ωB97M-V//r²SCAN+rVV10 gives HCOOH adsorbed on bare α-Al2O3(0001) (coverage 0.73 per nm², intact) (remark: at best metastable, as a reacted form is lower in r2SCAN+rVV10) a binding energy to the surface (negative if bound) of -1.53 eV. r²SCAN+rVV10 predicts that the reaction Si-N + H2O → Si-OH + H-N of one molecule with one Si-N bond in hydrogenated amorphous silicon carbonitride (SiCN:H) with 39% H (modelled as Si36N22C28H54) (at one 1.72 Å bond picked as typical, with the attacked Si bonded to 3 N and 1 C, and the leaving N to 1 H and 2 Si at angles of 118° and 128° to the bond) (remark: not checked against measurements; the glass is a bond-switching model) has a pre-reactive complex energy relative to the separated reactants (free molecule and empty glass) of -0.31 eV. HSE06-D3(BJ)//r²SCAN+rVV10 predicts that the reaction H2(g) + Cl* → H* + HCl(g) (exchange with a surface group; the two bonds swap partners) at a surface Si atom on Cl-covered Si(001)-2×1, with one Ge atom just under the site (2.36 nm² cell) (remark: not checked against measurements) has an activation barrier from the adsorbed state of 2.01 eV, an ETS − E(separated reactants) of 1.96 eV and a reverse activation energy from the adsorbed products of 1.39 eV. RPBE//rev-vdW-DF2 gives the bond scission of adsorbed CH3C(O)2CHC(CH3)O that gives CH3C(O)2CHC(CH2)O* and H* on rhodium (211) a forward activation barrier from the adsorbed reactant of 0.51 eV. RPBE//rev-vdW-DF2 gives SiHOH on Si-terminated Mo3Si(110) (remark: the same calculation in rev-vdW-DF2 missed its lab check; some starts fell apart, so it may be short-lived) a formation energy taking H2O(g), SiH4(g) and H2(g) as reference states of -1.19 eV. LAK on r²SCAN geometries gives an O atom (bonded to 2 In, 1 Ga and 1 Zn; 2.53 Å from the defect) at interstitial H (charge -1; as H on metal; nearest metals Ga at 1.6 Å, Zn at 2.0 Å, Ga at 2.8 Å, In at 3.0 Å and Ga at 3.3 Å) in amorphous InGaZnO4 (remark: such values missed their lab check; a learned potential made the glass; usually not the lowest form at this charge; includes a lasting rearrangement of the glass; the sign means little, as η is near 1) a C_Q(¹⁷O) of 2.33 MHz. RPBE//rev-vdW-DF2 gives the bond scission of adsorbed CH3C(CH3)OH that gives CH3C(CH3)O* and H* on tungsten (110) a forward activation barrier from the adsorbed reactant of 0.62 eV. r²SCAN+rVV10 predicts that the reaction Si-N + NH3 → Si-NH2 + H-N of one molecule with one Si-N bond in Si52N56H16 supercell representing Si-rich amorphous SiN:H with 13 at% H (in the activated complex formed at one typical 1.75 Å bond, where the attacked Si has 4 N ligands and the departing N binds 3 Si at 118° and 127° to that bond) (remark: the glass is a bond-switching model; the attacked bond doesn't fully break; a higher saddle may lie on the way) has an imaginary normal-mode frequency with the remainder of the glass matrix immobilized of 553 cm^-1, a distance between the attacked Si and the leaving N of 2.12 Å, a Si(attacked)–N(molecule) distance of 1.92 Å, an internuclear distance r from the transferred H to the N of the attacking molecule of 1.36 Å and a distance between the leaving N and the transferred H of 1.17 Å. HISS predicts that O vacancy in amorphous Ga–Zn–O with a cation ratio Ga:Zn of 1:5 (sample #2 (150 atoms), Fermi level at the CBM, relative to ½O2) (remark: a learned potential made the glass; not checked against measurements; corrected for the glass's own relaxation) has a min. E_f over sites (charge state 0) of 2.64 eV. transition-state theory on optB88-vdW//r²SCAN+rVV10 predicts that the reaction O-H* + AlHMe2 → O-AlMe2* + H2 (AlHMe2 = hydridodimethylaluminium) on SiOCH model surface of methylated a-SiO2 (2.8 Si-CH3/nm², 1.4 OH/nm²) (cell footprint 1.45 nm², gas pressure set to 10 Pa) (remark: r2SCAN+rVV10 missed its lab check on sticking probabilities; one patch of a glass that a learned potential made; the slab may have a lower form) has a log10 of the net rate per site in s⁻¹ at 150 °C, for this reaction in the absence of competing ones of 4.5, a log10 of the net rate per site in s⁻¹ at 250 °C, for this reaction in the absence of competing ones of 4.5, a log10 of the net rate per site in s⁻¹ at 350 °C, for this reaction in the absence of competing ones of 4.4 and a log10 of the net rate per site in s⁻¹ at 450 °C, for this reaction in the absence of competing ones of 4.3. HSE06 + Boltzmann transport with a constant mean free path gives BaPdAs2 [Cmcm] (r2SCAN-optimized geometry with lattice parameters c < a < b) (remark: the same calculation in r2SCAN missed its lab check; may not be converged; so anisotropic that a polycrystal's value can lie far from the mean) an apparent carrier density 1/(e·abs(⟨RH⟩)) at 295 K of 1.42 ×10²² cm⁻³ and a ratio of Hall mobility to mean free path (in nm) at 295 K of 1.84 cm2/V·s. HSE06//r²SCAN+rVV10 predicts that AlN(10-10), initially unterminated, after 1.1 N/nm² were exchanged for 3 Cl each (0.93 nm^2 surface supercell) has a VBM of the upper half of the slab vs. vacuum of -7.71 eV and a LUMO level of the upper half of the slab relative to vacuum of -3.21 eV. RPBE//r²SCAN+rVV10 predicts that the reaction SiH2(NEt2)2 → SiH(NEt2)2* + H* (SiH2(NEt2)2 = bis(diethylamino)silane) on bare Cu(111) slab (simulation cell cross-section 1.48 nm²) (remark: not checked against measurements) has an annealed-surface reaction energy, separated reactants to adsorbed products of 0.59 eV. r²SCAN + T-matrix and Boltzmann transport gives Se_C in 4H-silicon carbide (4H polytype, C(h) site, q = +2, no phonon-carrier scattering, defect concentration 1×10²⁰ cm⁻³, directionally averaged) (remark: this method missed its lab check on dopants that give free carriers; the defect's scattering is probably a little low) a lattice thermal conductivity (LTC) at T = 200 K of 293 W m-1 K-1, a lattice thermal conductivity (LTC) at T = 400 K of 131 W m-1 K-1 and a lattice thermal conductivity (LTC) at T = 600 K of 90.1 W m-1 K-1. scalar-relativistic Hartree-Fock predicts that a free pair of neutral argon and titanium atoms (lowest state found, E(AB) − E(A) − E(B)) (remark: not checked against measurements) has a pair potential V(r) at r = 3 Å of 0.426 eV. scalar-relativistic r²SCAN predicts that a free pair of neutral lithium and neon atoms (lowest electronic state found, unrestricted calculation) has an expectation value of S² at a separation of 1.2 Å of 0.75, an expectation value of S² at a separation of 1.3 Å of 0.75, an expectation value of S² at a separation of 1.4 Å of 0.75, an expectation value of S² at a separation of 1.5 Å of 0.75, an expectation value of S² at a separation of 1.6 Å of 0.75 and an expectation value of S² at a separation of 1.8 Å of 0.75. harmonic transition-state theory on rev-vdW-DF2 gives N2H4* → NH2NH* + H* on Hf/N-terminated HfN(100) (remark: this method missed its lab check on barriers; the barrier may be too low, as DFT didn't follow the whole path) a log10 of the reaction probability per gas-surface collision at 300 °C of 0.0. PBE0-D3(BJ)//ωB97X-D3(BJ) gives the gas-phase dissociative electron attachment e⁻ + SiF2BrI → SiFBrI⁻ + F (remark: not checked against measurements) a reaction threshold energy from thermochemistry at 0 K of 3.32 eV. LDA on r²SCAN+rVV10 geometries gives a free-standing (101) film of 6 cation layers cut from polar orthorhombic (Pca21) Hf0.5Zr0.5O2 (polar axis c, Hf and Zr in alternate planes, with 3 H2O taken up on each face and 1 × (H⁺ taken off on the positive face and H⁺ added on the negative face) per 37 Å² cell) (remark: not checked against measurements; sensitive to the arrangement of H) a vacuum level difference between the polar faces (positive minus negative) of 1.07 eV. transition-state theory on rev-vdW-DF2//r²SCAN+rVV10 predicts that tricarbonyl(1,3-cyclohexadiene)ruthenium adsorbed on a full inhibitor layer of acetic acid (bound by AcOH → C2H3O2* + ½ H2; 7.6 per nm²), less one molecule per cell, on bare Ru(0001) (1.57 nm² cell, gas at 10 Pa) (remark: not checked against measurements; with estimated vibrations) has a log10 of the equilibrium site occupancy (fraction of sites) by the intact molecule at 250 °C, neglecting reactions of -11.5. ωB97M-V/SMD//B3LYP-D4 with no outer waters predicts that the [Ga(C6H6O7)(H2O)4]⁺ cation in water (octahedral, singlet, ligand bound by 1 alcohol O and 1 carboxyl O, protonated at carboxyl O ×2; ligand, in any protonation state: citrate) has an energy of the highest occupied molecular orbital of -9.978 eV, an energy of the lowest unoccupied molecular orbital (which may be diffuse) of 0.344 eV, an implicit-solvent free energy of solvation of -552.2 kJ/mol and a dipole moment about the center of mass of 27.35 D. rev-vdW-DF2//r²SCAN+rVV10 predicts that the reaction HfCp(OMe)3 → Hf(C5H5)(OMe)2* + OMe* (HfCp(OMe)3 = (cyclopentadienyl)trimethoxohafnium) on wurtzite CoO(0001) with 5.7 bridging OH per nm² (a model of cobalt's native oxide) (1.40 nm² cell) (remark: r2SCAN+rVV10 missed its lab check on barriers; includes a rearrangement of the surface; other bonds change too; the saddle may be that of another motion; this method nearly closes the oxide's gap) has an Ea from the adsorbed state of 0.25 eV. PBE0-D3(BJ)//ωB97X-D3(BJ) predicts that the gas-phase dissociative ionization e⁻ + SbMe2(NCO) → SbMe2⁺ + NCO + 2 e⁻ (remark: not checked against measurements) has a reaction threshold energy from thermochemistry at 0 K of 11.00 eV. r²SCAN+rVV10 predicts that the etch step (*Ge)2(*GeCl)GeCl + MeOH(g) → (*Ge)2(*GeCl)Ge(OCH3) + HCl(g) (MeOH replacing Cl) on Ge(100)-(2×1):Cl with one Cl per dimer atom (supercell cross-section 1.28 nm²) (remark: its k-points omit Γ, so the gap may be too wide) has a highest occupied level of the slab relative to the vacuum level before reaction of -6.41 eV, a slab LUMO energy vs. vacuum before the reaction step of -5.10 eV, a highest occupied eigenvalue of the reacted slab, referenced to the vacuum level, with no gas-phase products present of -6.18 eV and a vacuum-referenced energy of the slab's lowest unoccupied state after reaction and desorption of any volatile product of -4.85 eV. LAK ΔSCF on r²SCAN geometries predicts that an O atom (neighbours Ga at 1.81 Å (which has 4 O), In at 2.11 Å (5 O), In at 2.16 Å (5 O); 2.61 Å from the defect) at an O vacancy holding one H (charge +1; as H on metal; the missing O was bonded to 1 In and 3 Ga; nearest metals Ga at 1.8 Å, In at 2.0 Å, Ga at 2.5 Å, Ga at 2.7 Å and Ga at 3.0 Å) in indium gallium oxide (amorphous, 1 In per 1 Ga) (remark: not checked against measurements; a learned potential made the glass; without the cell's charged background, about 0.2 eV higher per unit of positive charge) has a core-electron binding energy shift ΔCEBE of O 1s from the O mean in the defect-free film of 0.02 eV. r²SCAN+rVV10 gives one Mn atom on free-standing monolayer 1H-MoTe2 with one Te vacancy in the upper face (at the transition state for passing through) (remark: the path didn't fully converge) a Δz from the sheet mid-plane (positive upward) of -0.20 Å, a Bader effective charge of Mn, positive for electron loss of 0.45 e, a Hirshfeld magnetic moment of Mn of 2.78 μB, a total magnetic moment of 1 μB, a shortest Mn–Mo interatomic distance of 2.36 Å and a shortest Mn–Te interatomic distance of 2.50 Å. r²SCAN+rVV10 with HSE06 band edges gives Cu_In in zinc-blende indium antimonide (remark: an unsure finite-size correction; spin-orbit coupling matters here, and is left out; less sure for a partly filled d or f shell; a charge may not be stable; this method missed its lab check) a trap level Et − Ev (-1/-2) of 0.25 eV and a trap depth Ec − Et (-1/-2) of 0.11 eV. Experiment gives InSb (F-43m) a defect level above the valence band of 0.056 eV (for Cu, double acceptor, deeper level). r²SCAN on PBEsol geometries gives Al randomly substituted for Cu in Cu3Al [Pmmn] (8% of Cu sites, equivalent to 6.2 per 100 total lattice sites) a rough proportion of the projected density of states (PDOS) at the Fermi energy due to aluminum of 13 % and a rough proportion of the projected density of states (PDOS) at the Fermi energy due to copper of 87 %. PBE0-D3(BJ)/SMD//B3LYP-D4 gives the aqueous cleavage of the Ge-O bond of GeF3-OSiH3 (a cluster model of SiGe's oxide) by H2O2 (keeping its O-O bond) (3 further explicit waters, etchant at 1 mol/L, associative path) (remark: this method missed its lab check) a ΔG‡(25 °C, largest rise from reactants or any earlier minimum, incl. off-path) of 43.4 kJ/mol and a log10 of the reaction rate per bond in 1/s from the Eyring equation at 25 °C with 1 M etchant of 5.2. r²SCAN+rVV10 gives the band of the antisymmetric N-H stretch of weakly hydrogen-bonded NH2 bonded to Si (4 modes per cell) at the reacting site before the step N-MoF5* + NH3 → N-MoF4(NH2)* + HF (earlier: MoF6 binds at N-H and loses F as HF; one surface proton had also moved) on β-Si3N4(0001) with surface densities of 6.0 nm⁻² for NH2 and 6.0 nm⁻² for NH (supercell cross-section 1.5 nm²) (remark: not checked against measurements) an absolute IR intensity A per cell (E-field perpendicular to the surface) of 14 km/mol. r²SCAN+rVV10 predicts that tetragonal (P42/nmc) ZrO2 with La on 6.25% of the cation sites and Ta on 6.25% of the cation sites (clamped to the polar phase's (001) plane at -2% biaxial strain, in its own lowest orientation, one quasi-random Zr28La2Ta2O64 cell) has an average Z*_Born(La) of 4.29 e, an average Z*_Born(Zr) of 5.45 e, an average Z*_Born(Ta) of 6.12 e and an average Z*_Born(O) of -2.71 e. PBEsol on r²SCAN geometries gives the (111) SISF in Cu3Au [Pm-3m] (translation vector 1/3[-1-12], at a constant stress giving 3% contraction along the plane normal, with the work against it counted) (remark: the same calculation in r2SCAN missed its lab check) a planar fault energy of 86.1 mJ/m².